Simulation summary

An O atom (bonded to 2 In and 1 Ga; 3.78 Å from the defect) at an O vacancy holding one H (charge +1; as H on metal; the missing O was bonded to 2 In and 1 Ga; nearest metals Ga at 1.9 Å, In at 2.1 Å, In at 2.5 Å, Ga at 3.5 Å and In at 3.5 Å) in amorphous phase of InGaZnO$_4$ (270 K/ps quench) was studied in HSE06 on r2SCAN geometries (remark: such values missed their lab check; a learned potential made the glass; the sign means little, as η is near 1), where its ¹⁷O quadrupole coupling constant (C_Q) equals 4.82 MHz.